DFT results

ordered Zn0.75Hg0.25Se [Cm, monoclinic]
functional: r2SCAN
heat of formation: -0.67 eV atom⁻¹

Ba2CN2H2 [P-3m1]
functional: AM05
heat of formation: -0.79 eV atom⁻¹

SnP2O6F2 [P-3, trigonal]
functional: optPBE-vdW
remark: doubtful: it includes the strain energy of another functional's geometry
heat of formation: -2.28 eV atom⁻¹

Ba2SnIn [Cm, monoclinic]
functional: r2SCAN
heat of formation: -0.56 eV atom⁻¹

IrNiCu9Al [P3m1, trigonal]
functional: PBEsol
heat of formation: 0.02 eV atom⁻¹

AgIrPt4Al8 [P2/m]
functional: r2SCAN
heat of formation: -0.90 eV atom⁻¹

Cu4CdHgCl8 [Amm2]
functional: SCAN+rVV10
remark: doubtful: it includes the strain energy of another functional's geometry
heat of formation: -0.73 eV atom⁻¹

Ba2Y2S5 [Ima2, orthorhombic]
functional: PET-OMAD-S (machine-learned potential)
heat of formation: -2.07 eV atom⁻¹

Sr2MgIn3 [Cm, monoclinic]
functional: HSE06
heat of formation: -0.46 eV atom⁻¹

BeHg3SeTe3 [Amm2, orthorhombic]
functional: r2SCAN
heat of formation: -0.24 eV atom⁻¹

Ag5Pd5Sn2 [Pmmm, orthorhombic]
functional: r2SCAN
heat of formation: -0.19 eV atom⁻¹

Ni2CuSb [P4/mmm]
functional: PET-OMat-S (machine-learned potential)
heat of formation: -0.05 eV atom⁻¹

CoPt2Ni5 [Cmmm, orthorhombic]
functional: OFR2
remark: doubtful: it includes the strain energy of another functional's geometry
heat of formation: -0.06 eV atom⁻¹

LaOs2Hg2C [P4/mmm, tetragonal]
functional: r2SCAN
heat of formation: 0.10 eV atom⁻¹

MgCd5Se3Te3 [Pm]
functional: HSE06
heat of formation: -0.75 eV atom⁻¹

Sr2CaCoS6 [P2_1/c, monoclinic]
functional: PET-OMat-S (machine-learned potential)
heat of formation: -1.18 eV atom⁻¹

P2SeS2O2 [C2/c, monoclinic]
functional: rev-vdW-DF2
heat of formation: -0.27 eV atom⁻¹

Fe4Ga3Ge [R3]
functional: PBEsol
heat of formation: -0.15 eV atom⁻¹

Hf2Zr2CN3 [R-3m, rhombohedral]
functional: PET-MAD-S 1.6 (machine-learned potential)
heat of formation: -1.76 eV atom⁻¹

Ta2GaC [R-3m, rhombohedral]
functional: MS2
remark: doubtful: it includes the strain energy of another functional's geometry
heat of formation: -0.43 eV atom⁻¹

Cs2NaSbO4 [I-4]
functional: HSE06
heat of formation: -1.58 eV atom⁻¹

AgInGeSe4 [I-4, tetragonal]
functional: WC
heat of formation: -0.32 eV atom⁻¹

Ti3Ni3PtSb4 [Cm]
functional: SevenNet-0 (machine-learned potential)
heat of formation: -0.61 eV atom⁻¹

TiW2MoCo8 [P3m1, trigonal]
functional: r2SCAN
heat of formation: 0.00 eV atom⁻¹